DFT results

Calculations on an O atom (bonded to 1 In, 1 Ga and 1 Zn at 1.85 to 2.01 Å) in InGaZnO₄ in the amorphous state (defect-free, melt-quenched sample 1) with HSE06 on r2SCAN geometries (remark: such values missed their lab check; a learned potential made the glass) yield a quadrupole coupling C_Q of ¹⁷O of 5.44 MHz.